Task: estimate the TASK result for a Si vacancy near the SiO2/relaxed Si0.75Ge0.25(001) interface (1.2 Å into the Si0.75Ge0.25 from interface 1, at a site bonded to 1 Ge + 1 O + 2 Si) (remark: one site in one model; includes a wider rearrangement of the stack; the carrier is trapped on other atoms nearby; its rebonding leaves an atom further out short of a bond; the same calculation in HSE06 missed its lab check).
Answer: effective correlation energy U (negative for negative-U behavior), charge state +1 1.73 eV

Task: estimate the HISS result for a Si vacancy near the interface of pseudomorphic Si0.5Ge0.5 on Si(001) (7.5 Å into the Si from interface 1, at a site bonded to 4 Si) (remark: one site in one model; the same calculation in HSE06 missed its lab check).
Answer: effective correlation energy U (negative for negative-U behavior), charge state +1 0.27 eV, effective correlation energy U (negative for negative-U behavior), charge state 0 0.42 eV and effective correlation energy U (negative for negative-U behavior), charge state -1 0.32 eV